Calculated properties

Within one-shot HSE06 on r²SCAN+rVV10 orbitals and geometries, a free-standing (100) film of 6 cation layers cut from θ (C2/m) Al2O3 (indexed on a 11.8 × 2.9 × 5.6 Å cell, 2×1 cell, with 5 H2O taken up on each face per 33 Å² cell) (remark: not checked against measurements) is found to have an energy relative to the bulk α (corundum, R-3c) phase and free H2O at 0 K of -73.0 meV per cation and an energy of the crystal that it was cut from relative to the bulk α (corundum, R-3c) phase of 45.1 meV per cation.